Simulation summary

AlGa2AgSr (I-4m2)
functional: DFT-r2SCAN
aluminum 3p occupation number per atom: 2.3
occupied Al 3p band center relative to the Fermi level: -3.20 eV

Li2O2 (Immm)
functional: DFT-r2SCAN
oxygen 2p occupation number per atom: 4.7
DOS-weighted average of E − E_VBM over occupied O 2p states: -3.72 eV

Na8P8O24·6H2O (P-1)
functional: DFT-r2SCAN
hydrogen 1s occupation number per atom: 0.4
DOS-weighted average of E − E_VBM over occupied H 1s states: -6.24 eV
phosphorus 3p occupation number per atom: 1.2
DOS-weighted average of E − E_VBM over occupied P 3p states: -5.28 eV
oxygen 2p occupation number per atom: 5.0
DOS-weighted average of E − E_VBM over occupied O 2p states: -2.69 eV

C8H12CuN18O6 (P-1)
functional: r2SCAN+rVV10
copper 3d occupation number per atom: 9.3
DOS-weighted average of E − E_VBM over occupied Cu 3d states: -2.23 eV
carbon 2p occupation number per atom: 2.5
DOS-weighted average of E − E_VBM over occupied C 2p states: -5.50 eV
oxygen 2p occupation number per atom: 4.5
DOS-weighted average of E − E_VBM over occupied O 2p states: -3.30 eV

CuIrSrBa (R3m)
functional: r2SCAN+rVV10
barium 5p occupation number per atom: 6.0
occupied Ba 5p band center relative to the Fermi level: -13.69 eV
iridium 5d occupation number per atom: 8.7
occupied Ir 5d band center relative to the Fermi level: -1.91 eV
copper 3d occupation number per atom: 9.7
occupied Cu 3d band center relative to the Fermi level: -2.98 eV

IrBa2S (P21/m)
functional: r2SCAN+rVV10
barium 5p occupation number per atom: 6.0
occupied Ba 5p band center relative to the Fermi level: -13.83 eV
iridium 5d occupation number per atom: 8.3
occupied Ir 5d band center relative to the Fermi level: -2.43 eV
sulfur 3p occupation number per atom: 5.4
occupied S 3p band center relative to the Fermi level: -3.16 eV

GaRh5Mg2B2 (P4/mbm)
functional: DFT-r2SCAN
rhodium 4d occupation number per atom: 8.4
occupied Rh 4d band center relative to the Fermi level: -2.87 eV
gallium 4s occupation number per atom: 1.1
occupied Ga 4s band center relative to the Fermi level: -7.34 eV
gallium 4p occupation number per atom: 2.3
occupied Ga 4p band center relative to the Fermi level: -3.70 eV

C8H6CdClN3O3S (P21)
functional: r2SCAN+rVV10
cadmium 4d occupation number per atom: 10
DOS-weighted average of E − E_VBM over occupied Cd 4d states: -6.02 eV
carbon 2p occupation number per atom: 2.8
DOS-weighted average of E − E_VBM over occupied C 2p states: -4.57 eV
oxygen 2p occupation number per atom: 4.9
DOS-weighted average of E − E_VBM over occupied O 2p states: -2.67 eV

BaNi2In9 (P6/mmm)
functional: DFT-r2SCAN
barium 5p occupation number per atom: 6.0
occupied Ba 5p band center relative to the Fermi level: -14.84 eV
nickel 3d occupation number per atom: 8.9
occupied Ni 3d band center relative to the Fermi level: -2.24 eV
indium 5s occupation number per atom: 1.2
occupied In 5s band center relative to the Fermi level: -5.66 eV

Pd4In3Ga (P4/mmm)
functional: DFT-r2SCAN
palladium 4d occupation number per atom: 9.4
occupied Pd 4d band center relative to the Fermi level: -3.43 eV
indium 5s occupation number per atom: 1.0
occupied In 5s band center relative to the Fermi level: -6.83 eV
indium 5p occupation number per atom: 2.1
occupied In 5p band center relative to the Fermi level: -3.97 eV

SnTi4C2Sb (P-6m2)
functional: DFT-r2SCAN
titanium 3d occupation number per atom: 2.9
occupied Ti 3d band center relative to the Fermi level: -2.64 eV
tin 5s occupation number per atom: 1.5
occupied Sn 5s band center relative to the Fermi level: -7.77 eV
tin 5p occupation number per atom: 2.9
occupied Sn 5p band center relative to the Fermi level: -3.48 eV

SbSe6IF6 (P2/c)
functional: r2SCAN+rVV10
iodine 5p occupation number per atom: 4.8
DOS-weighted average of E − E_VBM over occupied I 5p states: -1.63 eV
fluorine 2p occupation number per atom: 5.6
DOS-weighted average of E − E_VBM over occupied F 2p states: -4.40 eV

ZnMn8Nb3 (Cm)
functional: DFT-r2SCAN
niobium 4d occupation number per atom: 4.5
occupied Nb 4d band center relative to the Fermi level: -2.04 eV
manganese 3d occupation number per atom: 5.7
occupied Mn 3d band center relative to the Fermi level: -2.78 eV
zinc 3d occupation number per atom: 10
occupied Zn 3d band center relative to the Fermi level: -7.12 eV

In9Sc2Y (P4/mmm)
functional: DFT-r2SCAN
indium 5p occupation number per atom: 2.0
occupied In 5p band center relative to the Fermi level: -3.40 eV

Na3MoH8 (I-42m)
functional: DFT-r2SCAN
molybdenum 4d occupation number per atom: 5.3
DOS-weighted average of E − E_VBM over occupied Mo 4d states: -2.18 eV
hydrogen 1s occupation number per atom: 1.3
DOS-weighted average of E − E_VBM over occupied H 1s states: -2.66 eV

Co8LaP5 (Pmmn)
functional: DFT-r2SCAN
lanthanum 5d occupation number per atom: 2.4
occupied La 5d band center relative to the Fermi level: -3.56 eV
lanthanum 4f occupation number per atom: 0.3
occupied La 4f band center relative to the Fermi level: -2.15 eV
cobalt 3d occupation number per atom: 7.9
occupied Co 3d band center relative to the Fermi level: -2.39 eV

GaCuNb2 (P4/mmm)
functional: DFT-r2SCAN
gallium 4p occupation number per atom: 2.4
occupied Ga 4p band center relative to the Fermi level: -3.11 eV

Ga3Pt4TaCa2 (P-4m2)
functional: DFT-r2SCAN
gallium 4p occupation number per atom: 2.5
occupied Ga 4p band center relative to the Fermi level: -3.41 eV

Zn4CaGe3 (P4/mmm)
functional: DFT-r2SCAN
zinc 3d occupation number per atom: 10
occupied Zn 3d band center relative to the Fermi level: -8.03 eV
germanium 4s occupation number per atom: 1.6
occupied Ge 4s band center relative to the Fermi level: -9.36 eV
germanium 4p occupation number per atom: 4.0
occupied Ge 4p band center relative to the Fermi level: -3.56 eV

Pt3Ho (Pm-3m)
functional: DFT-r2SCAN
holmium 5d occupation number per atom: 2.3
occupied Ho 5d band center relative to the Fermi level: -3.44 eV
platinum 5d occupation number per atom: 9.0
occupied Pt 5d band center relative to the Fermi level: -3.06 eV

ZnAuNbTi (Pmmm)
functional: DFT-r2SCAN
zinc 3d occupation number per atom: 9.9
occupied Zn 3d band center relative to the Fermi level: -7.28 eV

MgAgAs (Pnma)
functional: DFT-r2SCAN
silver 4d occupation number per atom: 9.9
occupied Ag 4d band center relative to the Fermi level: -5.43 eV
arsenic 4s occupation number per atom: 1.8
occupied As 4s band center relative to the Fermi level: -11.48 eV
arsenic 4p occupation number per atom: 4.7
occupied As 4p band center relative to the Fermi level: -3.39 eV

In2AuAg (Amm2)
functional: DFT-r2SCAN
silver 4d occupation number per atom: 9.8
occupied Ag 4d band center relative to the Fermi level: -5.28 eV
gold 5d occupation number per atom: 9.6
occupied Au 5d band center relative to the Fermi level: -4.86 eV
indium 5s occupation number per atom: 1.4
occupied In 5s band center relative to the Fermi level: -5.10 eV

Li4ZrNbTe2O12 (P1)
functional: DFT-r2SCAN
zirconium 4d occupation number per atom: 1.7
occupied Zr 4d band center relative to the Fermi level: -5.80 eV
niobium 4d occupation number per atom: 2.5
occupied Nb 4d band center relative to the Fermi level: -6.06 eV
tellurium 5s occupation number per atom: 0.9
occupied Te 5s band center relative to the Fermi level: -11.21 eV